With DFT (r2SCAN), we obtain for CaRh₃P₂ (C2/m) a modulus of elasticity in shear of 73 GPa and a Young's modulus E of 191 GPa.